First-principles data

Crystal & Space group & Case & Method & Remark & Ionization potential [eV] \\
\hline
K2TlCl3 (001) surface & Immm, No. 71 & 20.0 Å film & r2SCAN+D3(BJ)-ATM & - & 5.13 \\
Hf3Zr2S9Te & Cm & sheet, 2 layers & HSE06+D3 & doubtful & 5.70 \\
CsTeSe3 & P21/c & (001) surface, 19.6 Å film & HSE06 & - & 4.19 \\
ordered In0.75Ga0.25Te0.25Se0.75 & Pm, No. 6 & 2D sheet, 2 layers & HSE06+D3(BJ) & doubtful & 5.64 \\
TiPtSe4 & C2/m & sheet, 3 layers & rVV10 & - & 5.39 \\
Sr2OsH6 (110) surface & Fm-3m, No. 225 & 10.7 Å film & HSE06 & - & 4.41 \\
Y2PtTe (11-20) surface & R3m, No. 160 & 6.2 Å film & HSE06 & - & 3.28 \\
MgZn2O3 (10-10) surface & P-3m1, No. 164 & 7.8 Å film & r2SCAN+D3(BJ) & - & 6.28 \\
Sc2SbBi (100) surface & Pbcm, No. 57 & 8.3 Å film & HSE06 & - & 4.44 \\
ordered Ga0.5Al0.5As (100) surface & Imm2, No. 44 & 9.3 Å film & r2SCAN+D3(BJ) & - & 4.87 \\
TaAsO5 & - & film with its surfaces parallel to the (100) planes, about 10 Å thick (on the ordered crystal's own axes), with Se for the outermost O & LDA & - & 5.65 \\
Rb3OI (11-20) surface & P63/mmc, No. 194 & 15.4 Å film & r2SCAN & - & 1.71 \\
ordered Sn0.5Ge0.5Se0.625Te0.375 & Pm, No. 6 & 2D sheet, 2 layers & LDA & doubtful & 4.44 \\
ordered Si0.5Ge0.25Sn0.25 (010) surface & Fmm2, No. 42 & 19.4 Å film, hydrogen-capped & LDA & - & 4.32 \\
Ga4GeSb2Te (100) surface & I-42m, No. 121 & 12.1 Å film & HISS & - & 4.69 \\
Hf2TiSe6 & P-31m & sheet, 2 layers & HSE06+D3 & - & 5.86 \\